DFT results

We ran ωB97M-V/SMD//B3LYP-D4 on the aqueous cleavage of the Ge-Ge bond of Ge(SiH3)2(OH)-GeH3 (a cluster model of SiGe) by HF2⁻ (3 further explicit waters, etchant at 1 mol/L, direct path with no adduct) (remark: this method missed its lab check; ωB97M-V's barriers for Ge and SiGe are far above those from measured etch rates) and found that its Gibbs free energy barrier at 25 °C (largest rise from the reactants or any preceding minimum) is 134.2 kJ/mol, its log10(k_Eyring/s⁻¹) per bond at 25 °C with 1 mol/L etchant is -10.7 and its common logarithm of the per-bond second-order rate constant k_2 in L mol⁻¹ s⁻¹ (Eyring theory, 25 °C, infinite dilution) is -10.7.
When gaseous YEtCl2 (name: dichloro(ethyl)yttrium) is calculated with ωB97M-V//ωB97X-D3(BJ), the C 2p weight in the hole orbital created by vertical ionization is 70 %, the Y 4d weight in the hole orbital created by vertical ionization is 10 %, the H 1s weight in the hole orbital created by vertical ionization is 8 %, the portion of the vertically ionised orbital falling outside the shells occupied in the free atoms is 5 % and the hole-orbital RMS radius (vertical ionisation) is 1.5 Å.
When the reaction O-H* + Ru(EtCp)2 → O-Ru(EtCp)* + EtCpH (Ru(EtCp)2 = bis(ethylcyclopentadienyl)ruthenium) at a full inhibitor layer of methanesulfonic acid (bound by MeSO3H + OH* → CH3SO3* + H2O; 0.7 per nm²) on methylated amorphous SiO2 (a model of SiOCH), with 2.8 Si-CH3 and 1.4 OH per nm² (1.45 nm² cell, gas at 10 Pa) is calculated with transition-state theory on r2SCAN+rVV10 (remark: not checked against measurements; one patch of a glass that a learned potential made; the slab may have a lower form; with estimated vibrations), the Arrhenius activation energy of the surface reaction starting from the adsorbed state at 250 °C is 2.30 eV, the base-10 logarithm of the Arrhenius A factor for reaction from the adsorbed precursor state in s⁻¹ at 250 °C is 13.2, the log10 of the forward rate constant from the adsorbed state (s⁻¹) at 250 °C is -9.0, the log k_b (base 10, backward reaction, s⁻¹) at 250 °C is 7.3, the E_a,des of the gaseous product at 250 °C (Arrhenius) is 1.29 eV and the base-10 logarithm of the Arrhenius A factor for release of the gaseous product from the surface, in s⁻¹, at 250 °C is 19.2.
We ran PBEsol (partly with r2SCAN force constants) + T-matrix and Boltzmann transport on Ba on Si's site in 4H-SiC (P63mc) (4H polytype, quasi-cubic (k) Si site, charge -2, no free-carrier scattering, 1e20 defects/cm³, averaged over directions) (remark: the same calculation in r2SCAN missed its lab check on dopants that give free carriers; the defect's scattering is probably a little low; from a small supercell, whose images affect the defect strongly) and found that its lattice thermal conductivity at room temperature with a boundary scattering length of 20 nm is 23.0 W/(m K), its lattice thermal conductivity at room temperature with a boundary scattering length of 100 nm is 46.2 W/(m K) and its lattice thermal conductivity at room temperature with a boundary scattering length of 1000 nm is 69.6 W/(m K).
We ran r2SCAN meta-GGA on an O atom (neighbours In at 2.06 Å (which has 5 O), In at 2.11 Å (5 O), In at 2.12 Å (5 O); 2.57 Å from the defect) at an O vacancy holding one H (charge +1; as H on metal; the missing O was bonded to 2 In and 2 Ga; nearest metals Ga at 1.8 Å, Ga at 2.0 Å, In at 2.3 Å, In at 2.4 Å and Ga at 3.4 Å) in amorphous In-Ga-Zn oxide (In:Ga:Zn = 4:1:1) (remark: not checked against measurements; a learned potential made the glass; without the cell's charged background, about 0.2 eV higher per unit of positive charge; with the core hole its sign may differ) and found that its initial-state oxygen 1s core-electron binding energy minus its mean value in the film without defects is 0.25 eV and its O 1s binding energy shift without final-state effects, relative to the same atom in the absence of the defect is 0.48 eV.
We ran r2SCAN+rVV10 on the etch step *TiF2 + HCl(g) → *TiF2-Cl + H (on 1 O) (HCl splitting its H-Cl bond) on fluorinated (110) facet of rutile-phase TiO2 bearing 5.2 terminally bonded and 5.2 bridge-bonded fluorine atoms per nm² (1.15 nm² cell, site where one titanium atom initially has bonds of 1.86, 1.90, 1.90 and 2.02 Å to oxygen and 1.97 and 1.97 Å to fluorine) (remark: sensitive to the slab's thickness; the surface is metastable, as it has a lower form) and found that its zero-point energy correction to the activation barrier, relative to the adsorbed state is 0.00 eV, its ΔZPE‡ (separated reactants → TS) is 0.03 eV and its ZPE correction to E_ads before reaction is 0.03 eV.
We ran transition-state theory on rev-vdW-DF2//r2SCAN+rVV10 on the reaction O-H* + Mo(NMe2)4 → O-Mo(NMe2)3* + HNMe2 (Mo(NMe2)4 = tetrakis(dimethylamido)molybdenum) at a full inhibitor layer of bis(dimethylamino)dimethylsilane (bound by SiMe2(NMe2)2 + H* → SiC4H12N* + C2H7N; 1.8 per nm²) on OH-terminated amorphous Al2O3 (7.2 OH nm⁻²) (1.11 nm² slab cell, gas phase at 10 Pa) (remark: not checked against measurements; from a constrained structure, not a true saddle; its electronic state is in doubt; one patch of a glass that a learned potential made; the slab has a lower form; with estimated vibrations) and found that its log10(r_net / s⁻¹) per site at 150 °C, competing reactions neglected is -15.3, its log10(r_net / s⁻¹) per site at 250 °C, competing reactions neglected is -13.4 and its log10(r_net / s⁻¹) per site at 350 °C, competing reactions neglected is -12.1.
We ran HSE06 ΔSCF on a Si atom (bonded to 4 C at 1.80 to 1.92 Å; 1.8 Å from the defect's centre; 1.3 Å into the 4H-SiC from the interface at the C face (000-1) of 4H-SiC) at a C dangling bond (backed by three Si) (charge -1; 0.8 Å into the 4H-SiC from the interface at the C face (000-1) of 4H-SiC) in a stack of SiO2 on the polar faces of 4H-SiC (model 4) (remark: atoms' shifts narrowly missed their lab check; one small model of the interface; the frozen core made Si's shifts 12% too large in test molecules) and found that its Si 2p CLS vs. the mean BE inside defect-free 4H-SiC is -0.76 eV.
We ran HSE06 ΔSCF on r2SCAN geometries on a Ga atom (neighbours O at 1.89, 1.90, 1.91, 1.96 and 2.03 Å; nearest metal Zn at 2.87 Å) in a-In–Ga–Zn–O with cation ratio In:Ga:Zn = 1:2:1 (quenched structure 2, no defects) (remark: not checked against measurements; a learned potential made the glass) and found that its XPS chemical shift ΔE_b of the Ga 2p level relative to its mean in the defect-free film is -0.07 eV.
We ran DFT (PBEsol) on the Si vacancy defect on the Fe2P-type Pd2Si(11-21) surface terminated by both Pd and Si atoms (as-cleaved surface cell kept, top atoms shifted to the lowest minimum found) (remark: the same calculation in r2SCAN missed its lab check on pure metals' adatoms; may depend on the cell's size; may not be converged with the cell's size; the crystal distorts easily, so it may depend on the cell) and found that its energy barrier to migration at right angles to [11-2] is 1.82 eV and its E_a of diffusion ⊥ [11-2], formation energy included, stoichiometric crystal at 300 °C is 2.75 eV.
When atomic F on the Si-terminated tetragonal MoSi2(112) surface (1.2 F/nm², most stable site) is calculated with rev-vdW-DF2, the maximum atomic displacement d_max in the host is 0.12 Å and the host strain energy E_strain is 0.05 eV.
We ran transition-state theory on HSE06-D3(BJ)//r2SCAN+rVV10 on the reaction O-H* + Ta(NMe2)5 → O-Ta(NMe2)4* + HNMe2 (first ligand exchange) on amorphous HfO2 with a surface OH concentration of 6.7 per nm² (slab model with a 1.19 nm² lateral cell) (remark: r2SCAN+rVV10 missed its lab check on barriers; a barrierless path may exist; a more strongly bound state lies off this path; one patch of a glass that a learned potential made) and found that its base-10 logarithm of the rate constant (s⁻¹) at 100 °C, with the adsorbed state as the initial state is 11.4, its base-10 logarithm of the rate constant (s⁻¹) at 200 °C, with the adsorbed state as the initial state is 11.5, its base-10 logarithm of the rate constant (s⁻¹) at 300 °C, with the adsorbed state as the initial state is 11.5 and its base-10 logarithm of the rate constant (s⁻¹) at 400 °C, with the adsorbed state as the initial state is 11.5.
We ran rev-vdW-DF2 on SiPh(OMe)3 adsorbed on bare Co(0001) (intact molecule, surface coverage 0.68 nm^-2) and found that its shortest adsorbate–surface C–Co distance is 2.02 Å.
When the reaction Cl* + SiH4 → H* + SiH3Cl on 2×1-reconstructed Si(100) with both atoms of each dimer terminated by one Cl apiece (1.18 nm² of surface per supercell) is calculated with ωB97M-V//r2SCAN+rVV10 with a CCSD(T) cluster correction (remark: not checked against measurements; the gaseous product is hardly bound there), the reaction energy before product desorption, relative to the separated reactants is -0.08 eV.
We ran binary-encounter-Bethe (BEB) theory on Hartree-Fock orbitals with an ωB97M-V threshold on gaseous SbH2I (name: dihydridoiodoantimony) (remark: not checked against measurements) and found that its 10 eV total electron ionisation (EI) cross-section is 0.220 Å², its 12 eV total electron ionisation (EI) cross-section is 1.34 Å², its 15 eV total electron ionisation (EI) cross-section is 3.50 Å², its 20 eV total electron ionisation (EI) cross-section is 6.35 Å², its 30 eV total electron ionisation (EI) cross-section is 9.47 Å² and its 50 eV total electron ionisation (EI) cross-section is 11.0 Å².
When Cl atom transfer from adsorbed SiCl2CH3 to the Si-terminated NiSi2(111) surface, leaving SiClCH3* is calculated with harmonic transition-state theory on r2SCAN+rVV10//rev-vdW-DF2 (remark: the same calculation in rev-vdW-DF2 missed its lab check on barriers), the log10 k_f(200 °C) in s⁻¹ is 1.6, the log10 k_f(300 °C) in s⁻¹ is 3.5, the log10 k_f(400 °C) in s⁻¹ is 4.8 and the lg(k_rev/s⁻¹) at 300 °C, site-normalised, unit coverages is 4.6.